At the r2SCAN + spin-orbit coupling level, monoclinic TiFePt3 [C2/c, No. 15] shows a magnetic anisotropy constant K of 0.83 MJ/m³, a magnetic anisotropy energy (MAE) of 0.38 meV per magnetic atom, a μ₀H_K of 3.9 T, a hardness parameter κ of 1.93 and a theoretical (BH)_max of 55 kJ/m³. At the r2SCAN + spin-orbit coupling level, monoclinic Ti8PdSn2 [C2/m, No. 12] shows a magnetic anisotropy constant K of 0.071 MJ/m³ and a magnetic anisotropy energy (MAE) of 0.011 meV per magnetic atom.